{"compound": "adsorbed zinc cluster of 6 atoms on clean MgO(100)", "system": "putative global minimum, unreacted with the surface", "method": "r²SCAN+rVV10", "remark": "this method missed its lab check; a larger cell may hold a lower, longer shape; the flat form isn't level", "cluster binding energy per atom vs. separated adatoms on the surface (positive = bound) [eV]": 0.35, "reaction energy for cluster(N) → cluster(N−1) + isolated adatom, all adsorbed [eV]": 0.50, "energy per atom relative to the bulk metal [eV]": 1.04, "Eb/n relative to isolated gas-phase atoms (positive = bound) [eV]": 0.65, "energy to split into supported clusters of 4 and 2 atoms [eV]": 0.74, "energy to split into supported clusters of 3 and 3 atoms [eV]": 0.97}
{"compound": "1T-HfS2-monolayer-supported Re6 cluster", "system": "putative global minimum, unreacted with the surface", "method": "HSE06+D3(BJ)//r²SCAN+rVV10", "remark": "the same calculation in r2SCAN+rVV10 missed its lab check; a much lower form may have been missed; rests on an intact structure that is metastable against reacting with the surface; the program warned about an electronic state; the flat form isn't level", "cluster binding energy per atom vs. separated adatoms on the surface (positive = bound) [eV]": 0.98, "Eb/n relative to isolated gas-phase atoms (positive = bound) [eV]": 4.52, "energy to split into supported clusters of 4 and 2 atoms [eV]": 3.40}
{"compound": "a 2-atom Re cluster on Cu(111)", "system": "lowest form found, unreacted with the surface", "method": "RPBE", "remark": "the same calculation in r2SCAN+rVV10 missed its lab check", "cluster binding energy per atom vs. separated adatoms on the surface (positive = bound) [eV]": 1.36, "reaction energy for cluster(N) → cluster(N−1) + isolated adatom, all adsorbed [eV]": 2.72, "energy per atom relative to the bulk metal [eV]": 3.40, "Eb/n relative to isolated gas-phase atoms (positive = bound) [eV]": 3.64}
{"compound": "Ta6 cluster adsorbed on monolayer WS2", "system": "putative global minimum, unreacted with the surface", "method": "r²SCAN+rVV10", "remark": "this method missed its lab check; the intact adatom is only metastable; rests on an intact structure that is metastable against reacting with the surface; the program warned about an electronic state", "cluster binding energy per atom vs. separated adatoms on the surface (positive = bound) [eV]": 3.23, "reaction energy for cluster(N) → cluster(N−1) + isolated adatom, all adsorbed [eV]": 4.82}
{"compound": "a 3-atom In cluster on bare WC(0001), ending in W", "system": "lowest form found, unreacted with the surface", "method": "r²SCAN+rVV10", "remark": "this method missed its lab check", "cluster binding energy per atom vs. separated adatoms on the surface (positive = bound) [eV]": 0.32, "reaction energy for cluster(N) → cluster(N−1) + isolated adatom, all adsorbed [eV]": 0.58, "Eb/n relative to isolated gas-phase atoms (positive = bound) [eV]": 3.33}
{"compound": "iron cluster containing 5 atoms, supported on cobalt(0001)", "system": "putative global minimum, unreacted with the surface", "method": "RPBE", "remark": "the same calculation in r2SCAN+rVV10 missed its lab check", "cluster binding energy per atom vs. separated adatoms on the surface (positive = bound) [eV]": 0.28, "reaction energy for cluster(N) → cluster(N−1) + isolated adatom, all adsorbed [eV]": 0.47, "energy per atom relative to the bulk metal [eV]": 0.56, "Eb/n relative to isolated gas-phase atoms (positive = bound) [eV]": 3.71, "energy to split into supported clusters of 3 and 2 atoms [eV]": 0.70}
{"compound": "a 4-atom Fe cluster on a free monolayer of MoS2, with one top S in 16 missing", "system": "lowest form found, unreacted with the surface", "method": "HSE06+D3(BJ)//r²SCAN+rVV10", "remark": "the same calculation in r2SCAN+rVV10 missed its lab check; each separated part has a vacancy of its own; rests on an intact structure that is metastable against reacting with the surface", "cluster binding energy per atom vs. separated adatoms on the surface (positive = bound) [eV]": -0.95, "energy to split into supported clusters of 2 and 2 atoms [eV]": -0.04}
{"compound": "a 4-atom Re cluster on hydroxylated α-Al2O3(0001), with 15.3 bridging OH per nm²", "system": "lowest form found, unreacted with the surface", "method": "PBEsol", "remark": "the same calculation in r2SCAN+rVV10 missed its lab check", "cluster binding energy per atom vs. separated adatoms on the surface (positive = bound) [eV]": 3.85, "energy per atom relative to the bulk metal [eV]": 4.27, "Eb/n relative to isolated gas-phase atoms (positive = bound) [eV]": 4.52, "energy to split into supported clusters of 2 and 2 atoms [eV]": 5.77}
{"compound": "a 2-atom Mo cluster on bare GaN(10-10)", "system": "lowest form found, unreacted with the surface", "method": "HSE06+D3(BJ)//r²SCAN+rVV10", "remark": "the same calculation in r2SCAN+rVV10 missed its lab check; the intact adatom is only metastable", "cluster binding energy per atom vs. separated adatoms on the surface (positive = bound) [eV]": 0.94, "reaction energy for cluster(N) → cluster(N−1) + isolated adatom, all adsorbed [eV]": 1.88}
{"compound": "a 2-atom Zn cluster on bare Ge(100), with buckled dimers (p(2×2))", "system": "lowest form found, unreacted with the surface", "method": "HSE06+D3(BJ)//r²SCAN+rVV10", "remark": "the same calculation in r2SCAN+rVV10 missed its lab check; may include a change of the surface itself", "cluster binding energy per atom vs. separated adatoms on the surface (positive = bound) [eV]": 0.13, "reaction energy for cluster(N) → cluster(N−1) + isolated adatom, all adsorbed [eV]": 0.25, "Eb/n relative to isolated gas-phase atoms (positive = bound) [eV]": 1.22}
{"compound": "2-atom cluster of niobium on an α-cristobalite SiO2(101) slab terminated with 4.9 single silanols nm⁻²", "system": "putative global minimum, unreacted with the surface", "method": "r²SCAN+rVV10", "remark": "this method missed its lab check; rests on an intact structure that is metastable against reacting with the surface", "cluster binding energy per atom vs. separated adatoms on the surface (positive = bound) [eV]": 1.62, "reaction energy for cluster(N) → cluster(N−1) + isolated adatom, all adsorbed [eV]": 3.24, "energy per atom relative to the bulk metal [eV]": 4.10, "Eb/n relative to isolated gas-phase atoms (positive = bound) [eV]": 2.66}
{"compound": "a 2-atom Ti cluster on β-Si3N4(10-10) with 4.5 NH2 and 4.5 NH per nm²", "system": "lowest form found, unreacted with the surface", "method": "HSE06+D3(BJ)//r²SCAN+rVV10", "remark": "the same calculation in r2SCAN+rVV10 missed its lab check; may include a change of the surface itself; rests on an intact structure that is metastable against reacting with the surface", "cluster binding energy per atom vs. separated adatoms on the surface (positive = bound) [eV]": 0.44, "reaction energy for cluster(N) → cluster(N−1) + isolated adatom, all adsorbed [eV]": 0.87, "Eb/n relative to isolated gas-phase atoms (positive = bound) [eV]": 1.90}
{"compound": "antimony cluster containing 4 atoms, supported on rhodium(111)", "system": "putative global minimum, unreacted with the surface", "method": "RPBE", "remark": "the same calculation in r2SCAN+rVV10 missed its lab check", "cluster binding energy per atom vs. separated adatoms on the surface (positive = bound) [eV]": -0.06, "reaction energy for cluster(N) → cluster(N−1) + isolated adatom, all adsorbed [eV]": -0.16, "Eb/n relative to isolated gas-phase atoms (positive = bound) [eV]": 3.92, "energy to split into supported clusters of 2 and 2 atoms [eV]": -0.21}
{"compound": "Pd_6 cluster on the clean distorted cubic TaN(100) surface", "system": "putative global minimum, unreacted with the surface", "method": "r²SCAN+rVV10", "remark": "this method missed its lab check; rests on an intact structure that is metastable against reacting with the surface; the slab's magnetism may be an artefact; a cluster changed between flat and heaped in this method; a soft, vacancy-free slab, unlike the real crystal", "cluster binding energy per atom vs. separated adatoms on the surface (positive = bound) [eV]": 0.67, "reaction energy for cluster(N) → cluster(N−1) + isolated adatom, all adsorbed [eV]": 0.90, "Eb/n relative to isolated gas-phase atoms (positive = bound) [eV]": 4.01, "energy to split into supported clusters of 4 and 2 atoms [eV]": 1.68, "energy to split into supported clusters of 3 and 3 atoms [eV]": 1.62}
{"compound": "adsorbed zinc cluster of 3 atoms on clean ZrN(100)", "system": "putative global minimum, unreacted with the surface", "method": "RPBE", "remark": "the same calculation in r2SCAN+rVV10 missed its lab check", "cluster binding energy per atom vs. separated adatoms on the surface (positive = bound) [eV]": 0.17, "energy per atom relative to the bulk metal [eV]": 0.44, "Eb/n relative to isolated gas-phase atoms (positive = bound) [eV]": 0.30}
{"compound": "Fe3 cluster adsorbed on monolayer MoSe2", "system": "putative global minimum, unreacted with the surface", "method": "r²SCAN+rVV10", "remark": "this method missed its lab check; rests on an intact structure that is metastable against reacting with the surface", "cluster binding energy per atom vs. separated adatoms on the surface (positive = bound) [eV]": 0.55, "reaction energy for cluster(N) → cluster(N−1) + isolated adatom, all adsorbed [eV]": 1.31, "energy per atom relative to the bulk metal [eV]": 2.67, "Eb/n relative to isolated gas-phase atoms (positive = bound) [eV]": 2.21}
{"compound": "W cluster of 3 atoms on the Si(111) surface, each top Si site bearing a single CH3", "system": "putative global minimum, unreacted with the surface", "method": "r²SCAN+rVV10", "remark": "this method missed its lab check; may include a change of the surface itself; the intact adatom is only metastable; rests on an intact structure that is metastable against reacting with the surface; the flat form isn't level", "cluster binding energy per atom vs. separated adatoms on the surface (positive = bound) [eV]": 2.70, "reaction energy for cluster(N) → cluster(N−1) + isolated adatom, all adsorbed [eV]": 4.29}
{"compound": "adsorbed aluminum cluster of 5 atoms on clean RuAl(110)", "system": "putative global minimum, unreacted with the surface", "method": "r²SCAN+rVV10", "remark": "this method missed its lab check; a larger cell may hold a lower, longer shape; the program warned about an electronic state; the slab's magnetism may be an artefact", "cluster binding energy per atom vs. separated adatoms on the surface (positive = bound) [eV]": 0.02, "reaction energy for cluster(N) → cluster(N−1) + isolated adatom, all adsorbed [eV]": 0.21, "energy per atom relative to the bulk metal [eV]": -0.81, "Eb/n relative to isolated gas-phase atoms (positive = bound) [eV]": 4.55, "energy to split into supported clusters of 3 and 2 atoms [eV]": -0.12}
{"compound": "adsorbed nickel cluster of 5 atoms on clean TaC(100)", "system": "putative global minimum, unreacted with the surface", "method": "r²SCAN+rVV10", "remark": "this method missed its lab check", "cluster binding energy per atom vs. separated adatoms on the surface (positive = bound) [eV]": 0.78, "reaction energy for cluster(N) → cluster(N−1) + isolated adatom, all adsorbed [eV]": 0.68, "energy per atom relative to the bulk metal [eV]": 0.67, "Eb/n relative to isolated gas-phase atoms (positive = bound) [eV]": 4.18, "energy to split into supported clusters of 3 and 2 atoms [eV]": 0.77}
{"compound": "1T-SnS2-monolayer-supported Mo6 cluster", "system": "putative global minimum, unreacted with the surface", "method": "HSE06+D3(BJ)//r²SCAN+rVV10", "remark": "the same calculation in r2SCAN+rVV10 missed its lab check; rests on an intact structure that is metastable against reacting with the surface", "cluster binding energy per atom vs. separated adatoms on the surface (positive = bound) [eV]": -0.39}
{"compound": "a 2-atom Mo cluster on W(110), with half a layer of O in threefold hollows (2×1)", "system": "lowest form found, including any reaction with the surface", "method": "RPBE", "remark": "the same calculation in r2SCAN+rVV10 missed its lab check; it reacts with the surface, and a lower structure may well be missing", "cluster binding energy per atom vs. separated adatoms on the surface (positive = bound) [eV]": 1.10, "energy per atom relative to the bulk metal [eV]": 0.74}
{"compound": "adsorbed indium cluster of 2 atoms on clean GaAs(110)", "system": "putative global minimum, unreacted with the surface", "method": "rev-vdW-DF2", "remark": "the same calculation in r2SCAN+rVV10 missed its lab check; the flat form isn't level", "cluster binding energy per atom vs. separated adatoms on the surface (positive = bound) [eV]": 0.15, "reaction energy for cluster(N) → cluster(N−1) + isolated adatom, all adsorbed [eV]": 0.31, "Eb/n relative to isolated gas-phase atoms (positive = bound) [eV]": 2.07}
{"compound": "a 2-atom Bi cluster on bare wurtzite ZnO(10-10)", "system": "lowest form found, unreacted with the surface", "method": "rev-vdW-DF2", "remark": "the same calculation in r2SCAN+rVV10 missed its lab check", "cluster binding energy per atom vs. separated adatoms on the surface (positive = bound) [eV]": 0.73, "reaction energy for cluster(N) → cluster(N−1) + isolated adatom, all adsorbed [eV]": 1.45, "Eb/n relative to isolated gas-phase atoms (positive = bound) [eV]": 2.49}
{"compound": "1T-PtSe2-monolayer-supported Ni3 cluster", "system": "putative global minimum, unreacted with the surface", "method": "rev-vdW-DF2", "remark": "the same calculation in r2SCAN+rVV10 missed its lab check; rests on an intact structure that is metastable against reacting with the surface", "cluster binding energy per atom vs. separated adatoms on the surface (positive = bound) [eV]": 0.21, "reaction energy for cluster(N) → cluster(N−1) + isolated adatom, all adsorbed [eV]": 0.52, "energy per atom relative to the bulk metal [eV]": 1.71}
{"compound": "2-atom Zn cluster on TiN(111) terminated by a complete O layer at the positions of the next N layer", "system": "putative global minimum, unreacted with the surface", "method": "PBEsol", "remark": "the same calculation in r2SCAN+rVV10 missed its lab check; an idealized termination", "cluster binding energy per atom vs. separated adatoms on the surface (positive = bound) [eV]": 0.57, "reaction energy for cluster(N) → cluster(N−1) + isolated adatom, all adsorbed [eV]": 1.14, "energy per atom relative to the bulk metal [eV]": 0.95, "Eb/n relative to isolated gas-phase atoms (positive = bound) [eV]": 0.63}
{"compound": "Nb_2 on Ru(0001) with 1 ML of H in fcc hollows", "system": "putative global minimum, unreacted with the surface", "method": "r²SCAN+rVV10", "remark": "this method missed its lab check; rests on an intact structure that is metastable against reacting with the surface", "cluster binding energy per atom vs. separated adatoms on the surface (positive = bound) [eV]": -0.23, "reaction energy for cluster(N) → cluster(N−1) + isolated adatom, all adsorbed [eV]": -0.46, "energy per atom relative to the bulk metal [eV]": 1.78, "Eb/n relative to isolated gas-phase atoms (positive = bound) [eV]": 4.98}
{"compound": "adsorbed zinc cluster of 5 atoms on clean RuO2(110)", "system": "putative global minimum, unreacted with the surface", "method": "r²SCAN+rVV10", "remark": "this method missed its lab check; the slab's magnetism may be an artefact", "cluster binding energy per atom vs. separated adatoms on the surface (positive = bound) [eV]": 0.59, "reaction energy for cluster(N) → cluster(N−1) + isolated adatom, all adsorbed [eV]": 0.47, "energy per atom relative to the bulk metal [eV]": -0.18, "Eb/n relative to isolated gas-phase atoms (positive = bound) [eV]": 1.86, "energy to split into supported clusters of 3 and 2 atoms [eV]": 0.14}
{"compound": "a 4-atom Mn cluster on bare β-Mo2N(001)", "system": "lowest form found, unreacted with the surface", "method": "r²SCAN+rVV10", "remark": "this method missed its lab check; the slab's magnetism may be an artefact; a cluster changed between flat and heaped in this method; its magnetic state differs between methods", "cluster binding energy per atom vs. separated adatoms on the surface (positive = bound) [eV]": 0.42, "Eb/n relative to isolated gas-phase atoms (positive = bound) [eV]": 3.27, "energy to split into supported clusters of 2 and 2 atoms [eV]": 1.03}
{"compound": "Mg_4 cluster on the hydroxylated (-111) surface of monoclinic HfO2 with 2.3 nm⁻² terminal OH and 2.3 nm⁻² bridging OH", "system": "putative global minimum, unreacted with the surface", "method": "PBEsol", "remark": "the same calculation in r2SCAN+rVV10 missed its lab check", "cluster binding energy per atom vs. separated adatoms on the surface (positive = bound) [eV]": 0.40, "reaction energy for cluster(N) → cluster(N−1) + isolated adatom, all adsorbed [eV]": 0.71, "energy per atom relative to the bulk metal [eV]": 0.66, "Eb/n relative to isolated gas-phase atoms (positive = bound) [eV]": 1.05, "energy to split into supported clusters of 2 and 2 atoms [eV]": 0.73}
{"compound": "titanium cluster containing 4 atoms, supported on silver(111)", "system": "putative global minimum, unreacted with the surface", "method": "PBEsol", "remark": "the same calculation in r2SCAN+rVV10 missed its lab check", "cluster binding energy per atom vs. separated adatoms on the surface (positive = bound) [eV]": 1.19, "reaction energy for cluster(N) → cluster(N−1) + isolated adatom, all adsorbed [eV]": 1.55, "energy per atom relative to the bulk metal [eV]": 1.55, "Eb/n relative to isolated gas-phase atoms (positive = bound) [eV]": 4.28, "energy to split into supported clusters of 2 and 2 atoms [eV]": 1.79}
{"compound": "adsorbed molybdenum cluster of 2 atoms on clean NiAl(110)", "system": "putative global minimum, unreacted with the surface", "method": "RPBE", "remark": "the same calculation in r2SCAN+rVV10 missed its lab check", "cluster binding energy per atom vs. separated adatoms on the surface (positive = bound) [eV]": 1.06, "reaction energy for cluster(N) → cluster(N−1) + isolated adatom, all adsorbed [eV]": 2.11}
{"compound": "rhenium cluster containing 2 atoms, supported on titanium(0001)", "system": "putative global minimum, unreacted with the surface", "method": "r²SCAN+rVV10", "remark": "this method missed its lab check; the slab's magnetism may be an artefact", "cluster binding energy per atom vs. separated adatoms on the surface (positive = bound) [eV]": 0.22, "reaction energy for cluster(N) → cluster(N−1) + isolated adatom, all adsorbed [eV]": 0.43, "energy per atom relative to the bulk metal [eV]": 1.53, "Eb/n relative to isolated gas-phase atoms (positive = bound) [eV]": 6.43}